Calculated properties

crystal & symmetry & system & functional & mean atomic volume [Å^3/atom] \\
\hline
Sb$_8$Te$_3$ & R$\bar{3}$m & - & r²SCAN+rVV10 & 32 \\
La$_3$NbO$_4$Se$_2$F$_2$ & Pnma & - & r²SCAN & 17 \\
V0.5Ni0.5B & Cmcm & random alloy & r²SCAN & 9 \\
ScTaN$_2$ & P6$_3$/mmc & - & r²SCAN & 11 \\
Ga$_{0.036}$B$_{0.964}$As & F$\bar{4}$3m & random-alloy phase & r²SCAN & 14 \\
NbPd$_9$Cu$_2$ & P4/mmm & - & r²SCAN & 15 \\
CuRu$_2$O$_6$ & P4$_2$/mnm & - & r²SCAN & 10 \\
Ag$_{1.917}$Cu$_{1.083}$PSe$_4$ & Pmn2$_1$ & random-alloy phase & r²SCAN & 23 \\
SrPu$_3$Br$_8$ & R$\bar{3}$m & - & r²SCAN+rVV10 & 34 \\
Cu0.746Au0.254 & Fm-3m & random alloy & r²SCAN & 13 \\
AgZnBi & C2/m & - & r²SCAN+rVV10 & 22 \\
LiCu$_2$Al & P4/mmm & - & r²SCAN & 12 \\